First-principles data

r2SCAN-D4//ωB97X-D3(BJ) run on dissociation of an isolated VF5 molecule into VF4 and F⁻ upon capture of a free electron (remark: not checked against measurements; a structure keeps a stray imaginary mode) finished: 0 K thermochemical threshold energy = 0.09 eV
PBEsol on r2SCAN+rVV10 geometries run on Y substituting for Zr paired with an O vacancy at the 180° domain wall on (100) in polar orthorhombic (Pca2₁) ZrO2, with the tetragonal pattern reversed and the polar layers in register, charge +1, defect at (0, 0, 0) and (-0.25, -0.25, 0.25) of the non-polar parent's cell, 3-fold O site, one defect per 51 Å² of wall, wall moving with oxygen crossing the cation plane (remark: not checked against measurements) finished: energy barrier for moving the defect-free domain wall over the same wall area = 0.086 eV
r2SCAN+rVV10 run on a free-standing (111) film of 5 cation layers cut from polar orthorhombic (Pca21) ZrO2, polar axis c, with 5 H2O taken up on each face per 46 Å² cell (remark: not checked against measurements) finished: average net Bader charge of 1-fold cation-coordinated H2O at the positive polar surface = -0.02 e
r2SCAN-D4//PBE0-D3(BJ) run on gas-phase reaction BiMe2 → BiMe + Me (remark: not checked against measurements) finished: bond strength as the dissociation enthalpy at T = 298 K = 150.4 kJ mol⁻¹
DFT-HSE06 run on HfO2 (polar orthorhombic Pca2₁) doped with Er on 6.25% of the cation sublattice and charge-balanced by vacancies on 1.56% of O sites, σ = 0, single SQS configuration, Hf30Er2O63 (remark: not checked against measurements; 4f levels left out) finished: theoretical E_gap (counting any defect levels) = 5.0 eV
DFT-r2SCAN run on YAl3N4 [Cm, monoclinic], point defect B_i, ordered phase of the alloy finished: minimum B–N interatomic distance in charge state +1 = 1.30 angstrom, minimum B–N interatomic distance in charge state 0 = 1.37 angstrom, minimum B–N interatomic distance in charge state -1 = 1.43 angstrom, minimum B–N interatomic distance in charge state -2 = 1.44 angstrom
CCSD(T)//ωB97X-D3(BJ) run on gaseous HfF(NMe2), name: (dimethylamido)fluorohafnium (remark: not checked against measurements) finished: vertical IE = 6.87 eV, IP_ad = 6.67 eV, vertical electron affinity (VEA) = 0.18 eV, adiabatic electron affinity Eea = 0.31 eV, anion vertical detachment energy = 0.41 eV
r2SCAN on r2SCAN+rVV10 geometries run on hydrogenated amorphous carbon (a-C:H, 36 at.% H, C96H54 cell), one Ne atom, bottleneck of a single cell, C26 ring, center 1.43 Å from nearest unperturbed host atom, min. contact Ne–H 1.92 Å (remark: not checked against measurements; the glass is a bond-switching model) finished: permeation barrier (highest point on the lowest-barrier path through the glass, relative to the free gas) = 1.07 eV, diffusion energy barrier ΔE_diff (top of the easiest pathway through the glass, with the lowest-energy site as zero) = 1.12 eV
r2SCAN ΔSCF run on amorphous In-Ga-Zn-O (In:Ga:Zn = 2:1:1), O atom (neighbours Zn at 1.93 Å (which has 4 O), In at 2.09 Å (4 O), In at 2.29 Å (5 O), Zn at 2.42 Å (5 O); 2.71 Å from the defect) at an O vacancy (charge +2; the missing O was bonded to 2 In and 1 Ga; nearest metals In at 2.2 Å, Ga at 2.7 Å, Zn at 2.7 Å, In at 2.7 Å and Zn at 3.0 Å) (remark: not checked against measurements; a learned potential made the glass; without the cell's charged background, about 0.2 eV higher per unit of positive charge) finished: O 1s core-level shift (CLS) from the mean O binding energy in the pristine film = 0.31 eV
r2SCAN + dilute-defect thermodynamics run on Os2Al3 [I4/mmm, tetragonal], point defect Os_Al, Al 4e site (remark: not checked against measurements; it's magnetic in only some functionals) finished: low-temperature effective formation energy at exact stoichiometry = 2.04 eV
r2SCAN+rVV10 run on otherwise H-covered Si(001) with a (2×1) reconstruction, reaction Si3H8(g) → Si2H5* + SiH3* (dissociative adsorption) at neighbouring atoms of two dimers in one row (bare Ge and bare Ge), slab model with a 2.36 nm² lateral cell finished: bond length d_Si–Ge in the reaction product (shorter of two new bonds) = 2.37 angstrom, larger of the two new silicon–germanium bond lengths in the product structure = 2.40 angstrom
r2SCAN+rVV10 run on Ni(EtCp)2 adsorbed on hydroxylated α-Al2O3(0001), with 15.3 bridging OH per nm², coverage 0.73 per nm², intact (remark: not checked against measurements) finished: adsorption energy, defined as E(adsorbate/surface) − E(surface) − E(free adsorbate) = -1.00 eV
B2GP-PLYP-D3(BJ)//ωB97X-D3(BJ) run on gaseous Co(tmeda), name: (tetramethylethylenediamine)cobalt (remark: the doublet is spin-contaminated, so the true gap may differ much; a ground state's spin is unsure; an electronic state is unsure) finished: electronic energy difference E(doublet) − E(quartet) = -0.25 eV
DFT-r2SCAN run on GaN [P63mc, hexagonal], P_N at an (a+c)-type threading mixed dislocation, slip vector 1/3⟨11-23⟩, slip plane (1-100), line sense [0001], minimum-energy core found, single defect in a cell 10.4 Å long along the line (remark: this method missed its lab check in Si; the core shifts or is rebuilt, so it depends on the defects' spacing; may not be converged with the cell's size; the clean core glided as it trapped holes) finished: binding energy to the dislocation (positive = attractive) at a Fermi level 0.5 eV above the VBM = 3.77 eV, binding energy to the dislocation (positive = attractive) at a Fermi level 1.99 eV above the VBM = 3.04 eV
scalar-relativistic MP2 run on an isolated pair of neutral Na and Br atoms, lowest electronic state found, relative to the separate atoms (remark: not checked against measurements) finished: two-body interaction energy at 1.1 Å separation = 43.55 eV, two-body interaction energy at 1.2 Å separation = 29.95 eV, two-body interaction energy at 1.3 Å separation = 20.64 eV, two-body interaction energy at 1.4 Å separation = 13.83 eV, two-body interaction energy at 1.5 Å separation = 8.699 eV, two-body interaction energy at 1.6 Å separation = 4.847 eV
LAK on r2SCAN geometries run on amorphous In-Zn oxide (In:Zn = 1:1), O atom (bonded to 2 In and 1 Zn; 2.74 Å from the defect) at interstitial H (charge +1; as a hydroxyl; nearest metals Zn at 2.5 Å, Zn at 2.6 Å, Zn at 2.6 Å, Zn at 2.7 Å and Zn at 2.7 Å) (remark: such values missed their lab check; a learned potential made the glass; the structure isn't a minimum in HSE06; includes a lasting rearrangement of the glass) finished: nuclear quadrupole coupling constant C_Q of ¹⁷O = 4.33 MHz
scalar-relativistic LDA run on free pair of neutral lithium and bromine atoms, spin-polarized (unrestricted), lowest state found (remark: unlike r2SCAN's) finished: Nα − Nβ at R = 0.1 Å = 0.00
optB88-vdW//rev-vdW-DF2 run on reaction cyclo[CH(SiI)CHCHCHCH]* → (Cp)* + SiI* on Sc/Si-terminated ScSi(010) (axes c < a < b) (remark: the same calculation in rev-vdW-DF2 missed its lab check; the path may rise further; a lower path, on which other bonds change too, may exist; the barrier may be far too high, as the path may not begin at the reactant's lowest pose; only an estimate, as no saddle converged) finished: activation barrier relative to the adsorbed reactant = 0.79 eV
PBE0-D3(BJ)/SMD//B3LYP-D4 run on solution-phase reaction HF + Ge(SiH3)(OSiH3)3 → GeF(OSiH3)3 + SiH4 (solvent: water), 1 M undissociated species in pure water, implicit solvent only (remark: checked against only a few measurements; the continuum hydrates HF too weakly) finished: Gibbs free energy change for the reaction at 25 °C = -23.5 kJ mol⁻¹
rev-vdW-DF2 run on single Ru-for-Ni substitution 0.2 Å under the mixed Al–Ni termination of NiAl(110) finished: height of the ruthenium atom over the uppermost atoms of the pristine surface = -0.12 angstrom, deviation of the ruthenium atom from the regular lattice position = 0.08 angstrom, shortest Ru–Al distance = 2.47 angstrom, shortest Ru–Ni distance = 2.88 angstrom, atoms-in-molecules (AIM) charge of ruthenium = -2.32 e, maximal displacement magnitude among host atoms = 0.05 angstrom
PBEsol on HSE06 geometries run on diamond cubic Si, point defect Mg_Si, charge 0, spin 1, about C3v symmetry, nucleus: Si with 4 Si at 2.32 to 2.36 Å, 2.32 Å from the atom with the most spin, mean of 3 alike finished: net spin within the atom's Voronoi cell = 0.016 electrons
r2SCAN+rVV10 run on freestanding (111)-oriented Hf0.5Zr0.5O2 thin film 5 cation layers thick, cut from the ferroelectric orthorhombic Pca2_1 phase, polar axis c, Hf and Zr in alternate planes, with 1 × (O replaced by N on the positive face and H⁺ added on the negative face) per 45 Å² cell (remark: not checked against measurements) finished: diagonal component of the surface stress tensor along the 7.14 Å cell edge (tension positive) = 3.84 N/m, surface stress f⊥ (perpendicular to the 7.14 Å cell edge, positive for tension) = 3.29 N/m, surface shear stress magnitude along the 7.14 Å cell vector = 0.25 N/m
HISS run on cubic diamond (C), point defect V_C, spin magnetic moments of 3 and 2 μB in charge states -1 and -2, respectively (remark: such values missed their lab check) finished: E(q = -1, Req of q = -2) − E(q = -1, Req of q = -1) = 0.10 eV, Huang–Rhys factor in charge state -1, starting from the geometry of charge state -2 = 1.3, 1D effective phonon energy ħΩ, charge -1, -1/-2 CCD = 81 meV, E(q = -2, Req of q = -1) − E(q = -2, Req of q = -2) = 0.10 eV, Huang–Rhys factor in charge state -2, starting from the geometry of charge state -1 = 1.3, 1D effective phonon energy ħΩ, charge -2, -1/-2 CCD = 82 meV
DFT-r2SCAN run on amorphous In-Zn oxide (In:Zn = 1:5), O atom (bonded to 3 Zn at 1.89 to 1.93 Å), defect-free, quenched sample 1 (remark: such values missed their lab check; a learned potential made the glass) finished: nuclear quadrupole coupling constant C_Q of ¹⁷O = 2.97 MHz, η (EFG) = 0.58